DFT results

Calculations on gaseous PCl(NHMe) (name: chloro(methylamido)phosphorus) with ωB97M-V//ωB97X-D3(BJ) (remark: not checked against measurements) yield an IE_ad of 6.79 eV.